Simulation summary

* triclinic Sn3Ge4 (P1, triclinic), arsenic substitutional on tin (As_Sn) (site 2 of 6), 1/12 substitution: DFT-PBEsol DOS near E_F (about ±0.4 eV) 0.178 states/eV per atom
* monoclinic BaSbO3 (C2/m, monoclinic): DFT (LDA) (remark: doubtful) average electron effective mass 0.27 m_e
* tetragonal CdMgCs2P2 (P-4m2, tetragonal), antimony substitutional on cadmium (Sb_Cd), 1/8 substitution: r2SCAN+SOC substitutional energy 2.3 eV
* monoclinic SnReMo2S8 (Cm, monoclinic): r2SCAN+rVV10 lattice constant a 6.649 Å, b-axis lattice constant 24.47 Å, cell length c 3.223 Å
* rhombohedral Al3In3PAs5 (R3, rhombohedral), neutral vacant indium site (Va_In), 24-atom simulation cell, with respect to the elemental phases: r2SCAN+D3(BJ) (remark: doubtful: it includes the strain energy of another functional's geometry) formation energy E_f 4.1 eV
* tetragonal Rh14FeCr (P4/mmm, tetragonal), neutral vacant rhodium site (Va_Rh) (site 5 of 5), 32-atom simulation cell, with respect to the elemental phases: r2SCAN+rVV10 (remark: doubtful: it includes the strain energy of another functional's geometry) formation energy E_f 2.2 eV
* rhombohedral ZrOHBr (R3m, rhombohedral): rev-vdW-DF2 average electron effective mass 0.92 m_e
* tetragonal InRh2Pu2 (P4/mbm, tetragonal): DFT (LDA) (remark: doubtful: it includes the strain energy of another functional's geometry) heat of formation -0.5 eV per atom